Calculated properties

With DFT (PBEsol), we obtain for NpSi2 (C2/c, #15) (biaxially strained by +4.5% in the (001) plane) a maximum distance from Np to its first-shell neighbors of 3.101 angstrom and a (001) out-of-plane strain of -3.413 %.